DFT results

With hybrid DFT (HSE06), we obtain for the point defect Cd_Zn in AsLa₂O₂SbZn₂ (space group #99) (1 in every 8 substituted) a ΔE_sub of 0.34 eV.

Calculations on the point defect In_Hf in HfSi₂ (space group #15) (1 in every 10 substituted) with MACE-MPA-0 (machine-learned potential) yield a ΔE_sub of 4.70 eV.

Calculations on Al substituting for Co in Ir3Co (space group P-6m2) (1 in 9) with DFT (PBEsol) yield a ΔE_sub of -1.51 eV.

With hybrid DFT (HSE06), we obtain for the point defect La_W in alpha-W (1 in every 32 substituted) a ΔE_sub of 5.00 eV.

With PET-OMat-S (machine-learned potential), we obtain for Sc substituting for In in delafossite AgInO2 (space group R-3m) (1 in 7) a ΔE_sub of -4.62 eV.

With hybrid DFT (HSE06), we obtain for the point defect Co_Cr in C₂CrSc₂ (space group #12) (1 in every 6 substituted) (remark: doubtful: it includes the strain energy of another functional's geometry) a ΔE_sub of -0.28 eV.

Calculations on the point defect Ca_Sc in AlO₃Sc perovskite (1 in every 8 substituted) with DFT (r2SCAN) yield a ΔE_sub of 4.35 eV.

With SOGGA, we obtain for the point defect Pb_Al (5-fold site) in Al₃Ba₂Ge₄Mg (space group #21) (1 in every 9 substituted) (remark: doubtful: it includes the strain energy of another functional's geometry) a ΔE_sub of 0.84 eV.